Calculated properties

According to r²SCAN, orthorhombic WCuAl₂ (space group Cmmm, #65) has an interband ε_2 at 0.5 eV of 28, an interband ε_2 at 0.75 eV of 22, an interband ε_2 at 1 eV of 21, an interband ε_2 at 1.25 eV of 18, an interband ε_2 at 1.5 eV of 19 and an interband ε_2 at 2 eV of 17.
At the r2SCAN+U level, TlPb2NpCl8 (space group P2/m) shows a formation energy from the elements of -1.65 eV/atom.
According to r²SCAN, hexagonal Y₃Mg₃RhCuAu (space group P6̄, #174) has a mean atomic volume of 21.5 Å^3/atom.
According to r²SCAN, cubic Hf₆SnBi (space group Pm3̄, #200) has an interband ε_2 at 0.5 eV of 64, an interband ε_2 at 0.75 eV of 48, an interband ε_2 at 1 eV of 27, an interband ε_2 at 1.25 eV of 28, an interband ε_2 at 1.5 eV of 23 and an interband ε_2 at 2 eV of 18.
According to r²SCAN, orthorhombic SrCaAg₄ (space group Imm2, #44) has a width of the hyperbolic region of 0.00 eV and an interband ε_2 averaged over 800–2500 nm of 27.
At the r²SCAN level, monoclinic Ag₂Zn₂Ga₃ (space group C2/m, #12) shows an electronic DOS at the Fermi energy of 0.26 per eV per atom.
According to r2SCAN+rVV10, monoclinic GaSnO₂Cl (space group P2₁/m, #11) has a mean atomic volume of 19.9 Å^3/atom.
At the r2SCAN+rVV10 level, trigonal GeSiTe₃ (space group P3̄1m, #162) shows a germanium 4s occupation number per atom of 1.8, a Ge 4s-band center vs. E_F (occupied states) of -7.54 eV, a germanium 4p occupation number per atom of 2.3, a silicon 3p occupation number per atom of 2.6, a tellurium 5s occupation number per atom of 1.8 and a Te 5s-band center vs. E_F (occupied states) of -10.97 eV.